First-principles data

According to r²SCAN+DMFT at 600 K with a fixed double counting, paramagnetic, NiPd6Ga2 in Fmmm (double counting: fixed, kelvin: 600) has a paramagnet's gap by DMFT of 0.0 eV.
At the r²SCAN+rVV10 level, NiAs-type MgSe shows a shear modulus of 39 GPa and a Young's modulus of 98 GPa.
At the r2SCAN level, BCa2N in No. 62 shows a density of 2.27 g/cm³, an energy above competing phases of 33 meV/atom, a cohesive energy of 4.59 eV/atom and a states at Fermi level of 0.36 per eV per atom.
At the r2SCAN level, the (021) surface of HfTi3N in Pmn21 shows a surface energy of 2.21 J/m2.
According to HSE06, Mg3MnTe4 in No. 115 has a highest vibration at Γ, without the longitudinal shift, in HSE06 of 287 cm⁻¹, a strength of the strongest infrared line in HSE06 of 1077 km/mol per formula unit, a strength per volume of all the infrared lines in HSE06 of 7.09 km/mol per Å³, a share of the strongest infrared line in the strength of all, in HSE06 of 57 % and a frequency of the strongest infrared line in HSE06 of 236 cm⁻¹.
According to r²SCAN+rVV10, ordered Mg0.5Cd0.5Te0.25Se0.75 in No. 8 has a net magnetic moment of 0.00 μB/atom.
According to Boltzmann equation in r²SCAN+U, Fe2O5Sr3 in No. 71 (remark: without scattering by spins) has a ratio of the best direction's lattice thermal conductivity to the worst's at 300 K by the Boltzmann equation in r2SCAN+U of 1.52, a lattice thermal conductivity in its worst direction at 300 K by the Boltzmann equation in r2SCAN+U of 4.51 W/(m K) and a mean lattice thermal conductivity in r2SCAN+U at 300 K of 5.52 W/(m K).
According to r²SCAN+rVV10, Se2Zn in No. 113 has a volume of 24.1 Å³/atom.
According to BSE on r²SCAN, CCsF3O in No. 14 has a linear dichroism of the C K edge of 23.40 Mb and a depth of the C K edge's first peak under the conduction band by the Bethe-Salpeter equation of 4.3 eV.
At the r2SCAN level, Au3Ge in No. 139 shows a formation energy of 0.14 eV/atom.
According to r²SCAN+U, Cu3H2Mo2O10 in No. 2 has a formation energy of -1.39 eV/atom.
According to strained cells' stresses (r²SCAN+rVV10), BaTe4Y2 in No. 62 has a longitudinal modulus, as AMSET was given it of 74 GPa.
According to r2SCAN, Co2Lu2Zn in No. 65 has a largest atomic moment of 1.41 μB, a magnetisation of 0.00 T, a size of the spin polarisation at Fermi level of 0.00 % and a lead of parallel spins over the best other order of -31 meV per magnetic atom.
At the r2SCAN level, a CuRhV6(111) slab in No. 200 shows a work function of 4.02 eV.
At the r²SCAN+rVV10 level, the (100) surface of NbSe3 in P21/m shows a surface energy of 0.33 J/m2.
At the r²SCANh level, Ba6Mo3O14 in No. 143 shows a calculated band gap of 1.13 eV.